We ran r²SCAN+rVV10 on a (100)-oriented surface of cubic WN₂ (tungsten dinitride) in No. 227 and found that its ionization potential is 6.19 eV.
We ran DFT-HSE06 on monoclinic Cu₃Hg₂Be₂In₂AlTe₁₀ in No. 5 and found that its cell volume per atom is 28.9 A^3/atom.
When tetragonal Na₈Ag₃Cd in No. 89 is calculated with DFT-PBEsol, the mass density is 3.20 g/cm^3, the energy relative to competing phases is 32 meV atom⁻¹ and the DOS at EF is 0.35 per eV per atom.
We ran DFT-r2SCAN on tetragonal Ti₃BeGe₄Sb₂ in No. 129 and found that its shear modulus is 83 GPa and its Young's modulus E is 200 GPa.
When cubic ZnNi₆O₈ in No. 225 is calculated with DFT-r2SCAN, the largest atomic magnetic moment is 0.30 Bohr magnetons, the μ_0M_s is 0.14 T, the absolute value of the spin polarization at EF is 100 % and the energetic preference for ferromagnetism over the lowest-lying alternative ordering is 11 meV per magnetic atom.
We ran r²SCAN+rVV10 on tetragonal InBi (indium bismuthide) in No. 129 and found that its barrier height for layer gliding is 16.53 meV Å⁻² and its energy barrier for interlayer sliding at the more resistant gap if two exist is 16.53 meV Å⁻².
When tetragonal Cu₃TiTe₄ in No. 111 is calculated with r²SCAN+rVV10, the E_f is -0.32 eV per atom.
We ran DFT-HSE06 on orthorhombic Ti₂₄O₄₇(O₂) in No. 38 and found that its theoretical smallest direct gap is 3.42 eV.
We ran DFT-HSE06 on trigonal Ni₆V₂O₉ in No. 163 and found that its E_f is -1.82 eV per atom.
We ran r²SCAN+rVV10 on monoclinic Ba₅(BO₃)₃Br in No. 4 and found that its mass density is 4.98 g/cm^3, its energy relative to competing phases is 23 meV atom⁻¹ and its cohesive energy per atom is 6.20 eV per atom.
We ran DFT-r2SCAN on Ba4NiO5 in I4/m and found that its net spin moment is 0.00 μ_B/atom.
We ran DFT-r2SCAN on KGaH3 in P21/c and found that its cell volume per atom is 16.9 A^3/atom.
We ran r²SCAN+U+rVV10 on triclinic TiF₄ (titanium tetrafluoride) in No. 1 and found that its compression modulus is 18 GPa.
When monoclinic Er₄Mg₇Ge₆ in No. 12 is calculated with DFT-r2SCAN, the compression modulus is 68 GPa.
When cubic VTc₂As in No. 225 is calculated with r²SCAN+rVV10, the shear modulus is 69 GPa and the Young's modulus E is 190 GPa.
When cubic Ni₃GeB in No. 204 is calculated with DFT-r2SCAN, the theoretical energy gap is 0.00 eV.
When tetragonal LaTmO₂Te in No. 107 is calculated with DFT-r2SCAN, the mass density is 7.66 g/cm^3.
When a (101̄0)-oriented surface of trigonal Zr₁₁NbSn₆ in No. 162 is calculated with DFT-r2SCAN, the surface energy per unit area is 1.33 J m-2.
We ran DFT-HSE06 on monoclinic Ba₂BiInO₆ in No. 12 and found that its theoretical energy gap is 1.30 eV.
We ran DFT-r2SCAN on trigonal K₄TlVMo₂O₁₂ in No. 147 and found that its mass density is 3.66 g/cm^3, its energy relative to competing phases is 34 meV atom⁻¹ and its cohesive energy per atom is 4.90 eV per atom.
When hexagonal Sc₃V₂Si₃ in No. 193 is calculated with DFT-r2SCAN, the net spin moment is 0.00 μ_B/atom.
When rhombohedral Zn₈Al₇GeSiP₇S₈ in No. 160 is calculated with r²SCANh, the theoretical SOC-corrected band gap is 1.11 eV, the mass density is 3.31 g/cm^3 and the energy relative to competing phases is 83 meV atom⁻¹.
When a (110)-oriented surface of monoclinic HgZnAs₂P₂ in No. 14 is calculated with DFT-r2SCAN, the surface energy per unit area is 0.39 J m-2.
We ran DFT-r2SCAN on trigonal Ca₂PdC₆ in No. 164 and found that its shear modulus is 71 GPa and its Young's modulus E is 176 GPa.